grain-boundary diffusion of Br along the Σ11 (113)[11̄0] symmetric tilt boundary of fcc Rh by r2SCAN (remark: this method missed its lab check) -> migration energy of the Br–vacancy pair on Rh sites along [11̄0] 1.82 eV, migration energy of the Br–vacancy pair on Rh sites along [332̄] 2.47 eV, Br interstitial/interstitialcy migration energy, [11̄0] direction 0.90 eV, Br interstitial/interstitialcy migration energy, [332̄] direction 1.37 eV